Computed values

## Mg solute atom at the [001] symmetric tilt Σ5 (210) grain boundary in face-centred cubic Rh, substituting on the most compressed Rh site, one solute atom per 0.81 nm²
r²SCAN results
remark: this method missed its lab check
segregation energy ΔE_seg from a bulk Rh substitutional site (negative if bound): -0.08 eV